Calculated properties

Within binary-encounter-Bethe (BEB) theory on G0W0 levels//ωB97X-D3(BJ), gaseous CrO2(OH)2 (name: dihydroxodioxochromium) (remark: not checked against measurements) is found to have a total electron ionization cross section at 100 eV of 10.3 Å², a total electron ionization cross section at 200 eV of 9.05 Å², a total electron ionization cross section at 500 eV of 5.82 Å² and a total electron ionization cross section at 1000 eV of 3.66 Å². Within binary-encounter-Bethe (BEB) theory on G0W0 levels//ωB97X-D3(BJ), gaseous BH3(PH3) (name: trihydrido(phosphine)boron) (remark: not checked against measurements) is found to have a total electron ionization cross section at 100 eV of 7.78 Å², a total electron ionization cross section at 200 eV of 5.80 Å², a total electron ionization cross section at 500 eV of 3.24 Å² and a total electron ionization cross section at 1000 eV of 1.92 Å². gaseous RhFCl (name: chlorofluororhodium) was studied in binary-encounter-Bethe (BEB) theory on G0W0 levels//ωB97X-D3(BJ) (remark: not checked against measurements), where its total electron ionization cross section at 100 eV equals 9.82 Å², its total electron ionization cross section at 200 eV equals 8.25 Å², its total electron ionization cross section at 500 eV equals 5.09 Å² and its total electron ionization cross section at 1000 eV equals 3.15 Å². gaseous SiH2Cl2 (name: dichlorosilane (DCS)) was studied in binary-encounter-Bethe (BEB) theory on G0W0 levels//ωB97X-D3(BJ) (remark: not checked against measurements), where its total electron ionization cross section at 100 eV equals 9.89 Å², its total electron ionization cross section at 200 eV equals 7.52 Å², its total electron ionization cross section at 500 eV equals 4.25 Å² and its total electron ionization cross section at 1000 eV equals 2.53 Å². Within binary-encounter-Bethe (BEB) theory on G0W0 levels//ωB97X-D3(BJ), gaseous SnCl(NH2)3 (name: triamidochlorotin) (remark: not checked against measurements) is found to have a total electron ionization cross section at 100 eV of 14.9 Å², a total electron ionization cross section at 200 eV of 11.7 Å², a total electron ionization cross section at 500 eV of 6.81 Å² and a total electron ionization cross section at 1000 eV of 4.10 Å². Within binary-encounter-Bethe (BEB) theory on G0W0 levels//ωB97X-D3(BJ), gaseous Si(CH2tBu)Cl3 (name: trichloro(neopentyl)silane) (remark: not checked against measurements) is found to have a total electron ionization cross section at 100 eV of 26.1 Å², a total electron ionization cross section at 200 eV of 20.2 Å², a total electron ionization cross section at 500 eV of 11.6 Å² and a total electron ionization cross section at 1000 eV of 6.99 Å². gaseous HNO (name: nitroxyl) was studied in binary-encounter-Bethe (BEB) theory on G0W0 levels//ωB97X-D3(BJ) (remark: not checked against measurements), where its total electron ionization cross section at 100 eV equals 3.60 Å², its total electron ionization cross section at 200 eV equals 3.11 Å², its total electron ionization cross section at 500 eV equals 1.95 Å² and its total electron ionization cross section at 1000 eV equals 1.21 Å². Within binary-encounter-Bethe (BEB) theory on G0W0 levels//ωB97X-D3(BJ), gaseous InHFCl (name: chlorofluorohydridoindium) (remark: not checked against measurements) is found to have a total electron ionization cross section at 100 eV of 8.74 Å², a total electron ionization cross section at 200 eV of 7.42 Å², a total electron ionization cross section at 500 eV of 4.66 Å² and a total electron ionization cross section at 1000 eV of 2.91 Å². Within binary-encounter-Bethe (BEB) theory on G0W0 levels//ωB97X-D3(BJ), gaseous TaCl4(NMe2) (name: tetrachloro(dimethylamido)tantalum) (remark: not checked against measurements) is found to have a total electron ionization cross section at 100 eV of 25.5 Å², a total electron ionization cross section at 200 eV of 19.8 Å², a total electron ionization cross section at 500 eV of 11.5 Å² and a total electron ionization cross section at 1000 eV of 6.89 Å². gaseous SiMe3(OCH2CF3) (name: trimethyl(2,2,2-trifluoroethoxy)silane) was studied in binary-encounter-Bethe (BEB) theory on G0W0 levels//ωB97X-D3(BJ) (remark: not checked against measurements), where its total electron ionization cross section at 100 eV equals 20.9 Å², its total electron ionization cross section at 200 eV equals 17.5 Å², its total electron ionization cross section at 500 eV equals 10.7 Å² and its total electron ionization cross section at 1000 eV equals 6.60 Å². gaseous SnMe2Cl2 (name: dichlorodimethyltin) was studied in binary-encounter-Bethe (BEB) theory on G0W0 levels//ωB97X-D3(BJ) (remark: not checked against measurements), where its total electron ionization cross section at 100 eV equals 16.2 Å², its total electron ionization cross section at 200 eV equals 12.3 Å², its total electron ionization cross section at 500 eV equals 7.00 Å² and its total electron ionization cross section at 1000 eV equals 4.18 Å². Within binary-encounter-Bethe (BEB) theory on G0W0 levels//ωB97X-D3(BJ), gaseous LaCl2(OMe) (name: dichloro(methoxo)lanthanum) (remark: not checked against measurements) is found to have a total electron ionization cross section at 100 eV of 17.0 Å², a total electron ionization cross section at 200 eV of 13.2 Å², a total electron ionization cross section at 500 eV of 7.66 Å² and a total electron ionization cross section at 1000 eV of 4.61 Å².